Simulation summary

Calculations on cubic WVBa2O6 in #225 with derived from Berry phases for the Born charges (r2SCAN+U) yield a maximum principal value of the tungsten Born effective charge tensor of 8.51 e.